Computed values

bare tetragonal W₂N(001) (β-Mo₂N structure type), bis(ethylcyclopentadienyl)ruthenium adsorbed on a full inhibitor layer of (dimethylamino)trimethylsilane (bound by SiMe3(NMe2) → SiC5H14N* + ½ H2; 2.0 per nm²), less one molecule per cell,, 1.46 nm² cell; r2SCAN+rVV10 (remark: its electronic state is in doubt; the slab has a lower form); closest C···W contact, C of the molecule to W of the surface: 2.27 Å; Δz of the precursor's Ru from the undisturbed layer's top heavy atom, positive above it: -0.9 Å; total Bader charge of the adsorbed molecule: -0.90 e